DFT results

compound, space group, method, volume [A^3/atom]
Al3PAs2, C2/m, GFN1-xTB (tight binding), 16.7
AgSi2Bi3, Cc, PET-OMAD-S (machine-learned potential), 31.2
Cu2Ni8Co2W3Mo, I4/mmm, PBEsol, 11.7
ordered K1.75Li0.25O, P-43m, r2SCAN, 20.1